Simulation summary

V₄HgTe₈ (F4̄3m, #216) by r2SCAN+rVV10 → P(EF) 90 %
Ni₆CoFe₂Y₃ (R3̄m, #166) by r2SCAN → P(EF) -29 %
Ga₂AgBa₈ (C2/m, #12) by r2SCAN → P(EF) -4 %
AuSr₆Ba₂ (Fm3̄m, #225) by r2SCAN → P(EF) -13 %
Cr₄CuTlSe₈ (F4̄3m, #216) by r2SCAN → P(EF) 73 %
Ba2LaPd (P4/nmm) by r2SCAN → P(EF) 8 %
Pd₂Ba₆N (P2₁/c, #14) by r2SCAN → P(EF) -13 %
EuHfGe2O7 (C2) by r2SCAN → P(EF) 99 %
La₆CBi₂ (Fm3̄m, #225) by r2SCAN+rVV10 → P(EF) 10 %
InCr5Se8 (F-43m) by r2SCAN → P(EF) 93 %
CuPd₆Ni (P4/mmm, #123) by r2SCAN → P(EF) -37 %
MgNbTeO6 (P-31c) by r2SCAN → P(EF) 91 %
PuWN3 (R3c) by r2SCAN → P(EF) 95 %
RuLa₂Ba (R3m, #160) by r2SCAN → P(EF) -1 %
Co3Pt7 (C2/m) by r2SCAN → P(EF) -20 %